Simulation summary

Q: What does hybrid DFT (HSE06) give for monoclinic LiGaSTe (Cc)?
A: The mean distance between the lithium site and the 4 closest atoms is 2.614 angstrom.

Q: What does DFT-PBEsol give for K2AuLiTe2 (C2/m)?
A: The mean distance between the lithium site and the 4 closest atoms is 2.615 angstrom.

Task: estimate the DFT-PBEsol result for monoclinic Li₂HgSiSSe₃ (Cm).
Answer: mean distance between the lithium site and the 4 closest atoms 2.487 angstrom

Q: What does hybrid DFT (HSE06) give for monoclinic Li₂CdSiSe₃Te (Cm)?
A: The mean distance between the lithium site and the 4 closest atoms is 2.581 angstrom.